Calculated properties

clean (001) surface of C54-phase TiSi2 compared with an amorphous HfO2 surface bearing 6.7 OH/nm², initial uptake of tetrakis(dimethylamido)hafnium after the inhibitor butanal (100 Pa; a layer with a one-molecule gap in each cell wherever it stays), 10 Pa precursor partial pressure by transition-state theory on optB88-vdW//r²SCAN+rVV10 (no better than guessing on published processes) (remark: r2SCAN+rVV10 missed its lab check on sticking probabilities; first steps on ideal surfaces, not a film's selectivity; one patch of a glass that a learned potential made; the slab has a lower form; this approach missed its lab check on selectivity; uptake on HfO2 is rough; uptake on TiSi2(001) is rough) → log10 of the uptake rate on TiSi2(001) over that on HfO2 (250 °C) -11.1